r2SCAN meta-GGA gives the Zr_Al–Ge_Al complex in corundum (Al2O3) a lowest total energy found for defects 3.85 Å apart minus that of the nearest pair in the +2 charge state of 0.05 eV.

r2SCAN meta-GGA predicts that the Sn_Ge–C_Si complex in zinc-blende Si0.5Ge0.5 (an ordered alloy) (remark: C_Si–Sn_Ge(0) can rearrange into a lower defect) has a lowest total energy found for defects 4.6 Å apart minus that of the nearest pair in the 0 charge state of 0.40 eV.